DFT results

| Formula | Symmetry | Method | Electron effective mass [m0] |
|---|---|---|---|
| InScN2 | Pna21 | rev-vdW-DF2 | 0.50 |